{"compound": "InBiNb2O8", "space_group": "I-4, tetragonal", "method": "GAM", "hole mass (harmonic mean over directions) [m_e]": 2.071}
{"compound": "ZrAl3-type Pd3In", "system": "biaxially strained by +0.5% in the (001) plane", "method": "PET-OMat-S (machine-learned potential)", "volume [Å³/atom]": 16.5}
{"compound": "ScCu2Co", "space_group": "P4/mmm", "method": "PBEsol", "volume [Å³/atom]": 12.8}
{"compound": "C18H18Br2N2O2", "space_group": "P-1, triclinic", "system": "external pressure of 2 GPa", "method": "HSE06+D3(BJ)", "calculated smallest direct gap [eV]": 4.321, "hole mass (harmonic mean over directions) [m_e]": 2.012}